compound; case; theory; remark; result
amorphous SiO2 surface with an OH density of 4.1 nm⁻²; inhibitor layer of CF3COOH (bound by CF3COOH + OH* → C2O2F3* + H2O), supercell area of 1.45 nm²; ωB97M-V//r²SCAN+rVV10; "r2SCAN+rVV10 missed its lab check on layers' densities and losses; one patch of a glass that a learned potential made; the slab has a lower form"; saturation coverage (until sites run out or further molecules gain over 0.5 eV less than the first) 3.4 molecules per nm²
amorphous HfO2 with 6.7 OH per nm²; inhibitor layer of butyltrihydroxysilane (bound by Si(nBu)(OH)3 + OH* → SiC4H11O3* + H2O), 1.19 nm² cell; r²SCAN+rVV10; "this method missed its lab check on layers' densities and losses; one patch of a glass that a learned potential made; sensitive to the site; some protons have moved"; saturation coverage (until sites run out or further molecules gain over 1.3 eV less than the first) 4.2 molecules per nm²
bare Ru(0001) surface; inhibitor layer of thiophene (bound by thiophene → C4H4S*), supercell area of 1.57 nm²; rev-vdW-DF2//r²SCAN+rVV10; "r2SCAN+rVV10 missed its lab check on layers' densities and losses; a denser layer of further products may form"; saturation coverage (until sites run out or further molecules gain over 2.2 eV less than the first) 2.5 molecules per nm²
bare Mo(110) surface; inhibitor layer of trimethoxy(propyl)silane (bound by Si(nPr)(OMe)3 → SiC5H13O2* + CH2O* + ½ H2), supercell area of 1.54 nm²; rev-vdW-DF2//r²SCAN+rVV10; "r2SCAN+rVV10 missed its lab check on layers' densities and losses; the first product reacted further"; saturation coverage (until sites run out or further molecules gain over 1.5 eV less than the first) 2.0 molecules per nm²
amorphous Si3N4 with 4.3 NH2 and 4.3 NH per nm²; inhibitor layer of iodoethane (bound by EtI + H* → C2H5* + HI), 1.16 nm² cell; ωB97M-V//r²SCAN+rVV10; "r2SCAN+rVV10 missed its lab check on layers' densities and losses; one patch of a glass that a learned potential made; the full layer is unfavourable at 200 °C and 100 Pa; the slab has a lower form; this layer may not form"; saturation coverage (until sites run out or further molecules gain over 0.5 eV less than the first) 5.2 molecules per nm²
pristine TiN(100); inhibitor layer of 1,2,4-triazole (bound by triazole → C2H2N3* + ½ H2), supercell area of 1.78 nm²; optB88-vdW//r²SCAN+rVV10; r2SCAN+rVV10 missed its lab check on layers' densities and losses; saturation coverage (until sites run out or further molecules gain over 1.2 eV less than the first) 5.6 molecules per nm²
amorphous Al2O3 with 7.2 OH per nm²; inhibitor layer of CF3COOH (bound by CF3COOH + OH* → C2O2F3* + H2O), 1.11 nm² cell; ωB97M-V//r²SCAN+rVV10; "r2SCAN+rVV10 missed its lab check on layers' densities and losses; one patch of a glass that a learned potential made; the slab has a lower form"; saturation coverage (until sites run out or further molecules gain over 0.9 eV less than the first) 3.6 molecules per nm²
bare W(110) surface; inhibitor layer of pyrrole (bound by pyrrole → C4H4N* + ½ H2), supercell area of 1.48 nm²; RPBE//r²SCAN+rVV10; "r2SCAN+rVV10 missed its lab check on layers' densities and losses; the full layer is unfavourable at 200 °C and 100 Pa"; saturation coverage (until sites run out or further molecules gain over 2.0 eV less than the first) 4.7 molecules per nm²
bare Cu(111) surface; inhibitor layer of thiophene (bound by thiophene → C4H3S* + ½ H2), supercell area of 1.48 nm²; RPBE//r²SCAN+rVV10; "r2SCAN+rVV10 missed its lab check on layers' densities and losses; the full layer is unfavourable at 200 °C and 100 Pa"; saturation coverage (until sites run out or further molecules gain over 0.5 eV less than the first) 4.0 molecules per nm²